| crystal | space group | system | method | result |
|---|---|---|---|---|
| tetragonal Rh2CaGe2 | I4/mmm | - | r²SCAN | αa (300 K) 9.8 ppm/°C; axial thermal expansivity (1/b)(db/dT) at 300 K 9.8 ppm/°C; coefficient of thermal expansion (CTE) in the c direction at 300 K 11.9 ppm/°C |
| monoclinic Ba3Sb2S7 | C2/c | evaluated at temperature T = 600 K | r²SCAN+rVV10 | phonon thermal conductivity 0.64 W/(m K); lattice thermal conductivity κl in the absence of isotopic disorder 0.64 W/(m K); κL at 100 nm grain size 0.55 W/(m K); phonon thermal diffusivity 0.45 mm²/s; constant-volume volumetric heat capacity ρc_v 1.41 MJ/(m³ K); heat-capacity-weighted anharmonic linewidth (% of frequency) 6.4 |